DFT results

Q: What does LDA give for Sn2Cu3Au3 (Amm2, #38)?
A: The volume is 16.1 A^3/atom.